Simulation summary

## SnPdRuSc (space group F-43m)
r²SCAN results
scandium 3d density of states at the Fermi energy per eV per scandium atom: 0.53
ruthenium 4d density of states at the Fermi energy per eV per ruthenium atom: 1.17
palladium 4d density of states at the Fermi energy per eV per palladium atom: 0.47
tin 5s density of states at the Fermi energy per eV per tin atom: 0.034
tin 5p density of states at the Fermi energy per eV per tin atom: 0.45

## Sr2Zn3In5 (space group P-4m2)
r²SCAN results
strontium 4d density of states at the Fermi energy per eV per strontium atom: 0.39
zinc 3d density of states at the Fermi energy per eV per zinc atom: 0.008
indium 5s density of states at the Fermi energy per eV per indium atom: 0.043
indium 5p density of states at the Fermi energy per eV per indium atom: 0.28

## Sc4Ge2O (space group I4/mmm)
r²SCAN results
scandium 3d density of states at the Fermi energy per eV per scandium atom: 0.61
germanium 4s density of states at the Fermi energy per eV per germanium atom: 0.004
germanium 4p density of states at the Fermi energy per eV per germanium atom: 0.11
oxygen 2p density of states at the Fermi energy per eV per oxygen atom: 0.030

## Pd2LaSi2 (space group P4/nmm)
r²SCAN results
lanthanum 5d density of states at the Fermi energy per eV per lanthanum atom: 0.76
lanthanum 4f density of states at the Fermi energy per eV per lanthanum atom: 0.083
palladium 4d density of states at the Fermi energy per eV per palladium atom: 0.27
silicon 3p density of states at the Fermi energy per eV per silicon atom: 0.45

## SnInCoLa2 (space group P4/mmm)
r²SCAN results
lanthanum 5d density of states at the Fermi energy per eV per lanthanum atom: 0.56
lanthanum 4f density of states at the Fermi energy per eV per lanthanum atom: 0.088
cobalt 3d density of states at the Fermi energy per eV per cobalt atom: 0.26
indium 5s density of states at the Fermi energy per eV per indium atom: 0.066
indium 5p density of states at the Fermi energy per eV per indium atom: 0.27
tin 5s density of states at the Fermi energy per eV per tin atom: 0.033

## Pd8As2Se (space group C2/m)
r²SCAN results
palladium 4d density of states at the Fermi energy per eV per palladium atom: 0.40
arsenic 4s density of states at the Fermi energy per eV per arsenic atom: 0.11
arsenic 4p density of states at the Fermi energy per eV per arsenic atom: 0.45
selenium 4p density of states at the Fermi energy per eV per selenium atom: 0.77

## Ba6In2P (space group P21/c)
r²SCAN results
barium 5d density of states at the Fermi energy per eV per barium atom: 0.29
indium 5s density of states at the Fermi energy per eV per indium atom: 0.008
indium 5p density of states at the Fermi energy per eV per indium atom: 0.46
phosphorus 3p density of states at the Fermi energy per eV per phosphorus atom: 0.049

## ordered Mg0.75Zn0.25Au (space group P4/mmm)
r²SCAN results
gold 5d density of states at the Fermi energy per eV per gold atom: 0.047
zinc 3d density of states at the Fermi energy per eV per zinc atom: 0.004

## Nb2Ti (space group C2/m)
r²SCAN results
titanium 3d density of states at the Fermi energy per eV per titanium atom: 1.23
niobium 4d density of states at the Fermi energy per eV per niobium atom: 0.99

## ordered ZnIn0.5Al0.5 (space group R-3m)
r²SCAN results
zinc 3d density of states at the Fermi energy per eV per zinc atom: 0.009
indium 5s density of states at the Fermi energy per eV per indium atom: 0.10
indium 5p density of states at the Fermi energy per eV per indium atom: 0.26
aluminum 3p density of states at the Fermi energy per eV per aluminum atom: 0.28

## AlNi6Si (space group P4/mmm)
r²SCAN results
nickel 3d density of states at the Fermi energy per eV per nickel atom: 0.80
aluminum 3p density of states at the Fermi energy per eV per aluminum atom: 0.067
silicon 3p density of states at the Fermi energy per eV per silicon atom: 0.12

## ScYLa (space group P4/nmm)
r²SCAN results
lanthanum 5d density of states at the Fermi energy per eV per lanthanum atom: 0.97
lanthanum 4f density of states at the Fermi energy per eV per lanthanum atom: 0.10
yttrium 4d density of states at the Fermi energy per eV per yttrium atom: 1.06
scandium 3d density of states at the Fermi energy per eV per scandium atom: 1.35